Simulation summary

Formula  Space group  System  Functional  Workfunction [eV]
CuSn  -  slab cut parallel to the (101̄0) plane, ~7 Å thick, outermost Sn replaced by Au  optB88-vdW  5.27
NiCo₂Si₆  I4/mmm, #139  (100) facet, 5.6-Å-thick slab  GGA-PBE  4.86
AgSe  -  (110) film, about 10 Å thick, with Te for the outermost Se  GGA-PBEsol  5.34
ordered Ta₀.₅Nb₀.₅C  P6̄m2, #187  (112̄0) facet, 4.7-Å-thick slab  PW91  4.22